DFT results

* Pd2Al3 (space group P-3m1): PBEsol + non-self-consistent spin-orbit coupling on rescaled r²SCAN geometries (remark: not checked against measurements) area-normalised bulk conductance in the ballistic limit ([0001] direction, 300 K) 0.449 ×10¹⁵ S/m²